DFT results

| Crystal | System | Functional | Remark | θ_max(C–Ru–P) [deg] |
|---|---|---|---|---|
| gaseous Ru(CO)3(PMe3) | name: tricarbonyl(trimethylphosphine)ruthenium | ωB97X-D3(BJ) | - | 176 |
| gaseous Ru(CO)4(PMe3)⁻ | doublet, anion of: tetracarbonyl(trimethylphosphine)ruthenium | ωB97X-D3(BJ) | the ion is at best metastable | 118 |